First-principles data

Compound	Space group	Case	Method	Remark	Result
wurtzite GaN	-	Ru-on-Ga substitution, charge 0, spin 1/2, about Cs symmetry, nucleus: N with 3 Ga at 1.91 to 1.95 Å and 1 Ru at 2.03 Å, 2.03 Å from the atom with the most spin, mean of 2 alike	PBEsol on HSE06 geometries	-	¹⁴N isotropic hyperfine coupling constant 12.5 MHz; dipolar hyperfine coupling T of ¹⁴N (A∥ = A_iso + 2T) 3.97 MHz; quadrupolar coupling constant C_Q for nitrogen-14 -0.45 MHz; site spin magnetisation (Voronoi-cell integration) 0.080 electrons
HF₂⁻-induced Si–H bond rupture in Si(SiH₃)₃-H (a molecular model of silicon) in aqueous media	-	1 further explicit water, etchant at 1 mol/L, associative path	ωB97M-V/C-PCM//B3LYP-D4	this method missed its lab check; no saddle was found, so a constrained structure stands in for it; with so few waters the separated reactants lie too high, so the etchant seems too reactive	relative Gibbs energy of TS2 (Si-H cleavage and H transfer, 25 °C, separated reactants = 0) 93.8 kJ/mol
Ta/ZrN(100) (single adatom, bare surface)	-	-	r2SCAN+rVV10	this method missed its lab check on barriers; a lower route may have been missed; the program warned about an electronic state	activation energy for adatom hopping along the easiest direction 1.404 eV
trigonal Al₃Ni₂	P-3m1	free-standing [10-10] nanowire (d = 0.74 nm), 22 atoms/cell, cell formula Al₁₄Ni₈, 300 K, I ∥ wire axis	PBEsol on rescaled r2SCAN geometries	not checked against measurements; partly reconstructed from the ideal cut; a lower structure may have been missed; gapped, so only thermal carriers conduct and the value is very unsure	ballistic conductance G_b 0.718 G₀; ballistic conductance per unit cross-sectional area 0.130 ×10¹⁵ S/m²; (G_bal/A)/(G_bal/A)_bulk 0.215; ratio of electrical conductivity to that of the bulk for a common constant relaxation time 0.0625
hexagonal AlTi₂C	P6₃/mmc	Bi-on-Ti substitution	optB86b-vdW on r2SCAN geometries	not checked against measurements	Bi impurity formation energy, referenced to bulk Bi and bulk Ti 4.72 eV
orthorhombic HfO₂	Pca2₁	Ta–Zr complex (Ta(Hf)–Zr(Hf)), charge -1, spin 1, about C1 symmetry, nucleus: Zr with 7 O at 2.06 to 2.32 Å, part of the defect, 3.34 Å from the atom with the most spin	HSE	hardly checked against measurements for such a metal; the isotropic part is numerically unsure by about 3 MHz; the electron may be partly the host's own; the isotropic part lacks core polarization	⁹¹Zr hyperfine interaction tensor eigenvalue closest to zero 4.29 MHz; intermediate-magnitude principal value of the ⁹¹Zr hyperfine tensor 5.67 MHz; ⁹¹Zr hyperfine interaction tensor eigenvalue of greatest magnitude 6.64 MHz
exchange reaction GeH₄(g) + SiCl₄(g) → GeH₃Cl(g) + SiHCl₃(g)	-	-	PBE0-D3(BJ)//ωB97X-D3(BJ)	not checked against measurements	activation enthalpy at 298 K relative to the separated reactants on the singlet surface 184.8 kJ/mol
amorphous Ga-Zn mixed oxide with a molar Ga-to-Zn ratio of 1:1	-	Zn atom (bonded to 4 O; 2.89 Å from the defect) at an O vacancy (charge 0; the missing O was bonded to 1 Ga and 2 Zn; nearest metals Ga at 1.5 Å, Zn at 1.6 Å, Zn at 1.8 Å, Zn at 2.9 Å and Zn at 3.8 Å)	LAK on r2SCAN geometries	such values missed their lab check; a learned potential made the glass	⁶⁷Zn quadrupolar coupling constant C_Q 27.5 MHz
Ge	Fd-3m	ordered alloy with O on 1 of 16 Ge sites, neutral Ge15O cell of symmetry Imm2, in tension along [111], other stresses relaxed	r²SCAN	the cell distorts with no load, and only one orientation of that was followed	separation of the neighboring germanium atoms pulled apart most under tensile loading to 12.5% strain 2.723 Å; separation of the neighboring germanium atoms pulled apart most under tensile loading to 15% strain 2.798 Å; separation of the neighboring germanium atoms pulled apart most under tensile loading to 17.5% strain 2.894 Å; separation of the neighboring germanium atoms pulled apart most under tensile loading to 20% strain 3.013 Å; separation of the neighboring germanium atoms pulled apart most under tensile loading to 22.5% strain 3.225 Å
adsorbate-free TiC(100)	-	ordered monolayer of the phosphonic acid C4H11O3P (R-PO(OH)2 → RPO3H* + ½ H2, R = butyl), Γ = 3.06 molecules nm⁻², 2/cell	optB88-vdW on rev-vdW-DF2 geometries	not checked against measurements	ΔE_rxn per molecule (vs uncoated surface + gas, negative if favourable) -2.34 eV
amorphous mixed oxide of indium, gallium and zinc in the atomic proportions 5:1:3	-	O atom (bonded to 2 In and 2 Zn; 3.46 Å from the defect) at an O vacancy holding one H (charge -1; as H on metal; the missing O was bonded to 4 In; nearest metals In at 1.7 Å, In at 1.8 Å, In at 2.2 Å, In at 2.4 Å and Zn at 3.2 Å)	r²SCAN	such values missed their lab check; a learned potential made the glass; it may ionize in a larger cell; metals trap two of the electrons, and in HSE06 such forms are almost never as stable as charge +1; the sign means little, as η is near 1	¹⁷O quadrupole coupling C_Q (eQV_zz/h) 1.77 MHz; EFG tensor asymmetry 0.98
amorphous Ga-Zn mixed oxide with a molar Ga-to-Zn ratio of 5:1	-	Ga atom (bonded to 5 O at 1.83 to 2.18 Å), pristine structure from quench run 4	r²SCAN	such values missed their lab check; a learned potential made the glass	⁷¹Ga quadrupolar coupling constant C_Q -10.7 MHz; EFG tensor asymmetry 0.87